Simulation summary

Formula  Space group  Theory  Mean Bader basin volume (Ca) [Å³]  Mean Bader basin volume (Rh) [Å³]  Mean Bader basin volume (Cd) [Å³]
Ca-Rh-Cd compound Ca2Rh2Cd  Immm  DFT-r2SCAN  14.2  27.7  24.1